r2SCAN+rVV10 predicts that TlAu3S2 (P-3m1) has a calculated VBM–CBM gap of 0.77 eV.